Sr₃Zn₃Cd₂InGa₆ (space group C2) was studied in r2SCAN meta-GGA (remark: doubtful), where its enthalpy of mixing ΔH_mix from the Imm2 end members SrZnInGa₂ and SrZnCdGa₂ equals -1.245 meV/atom.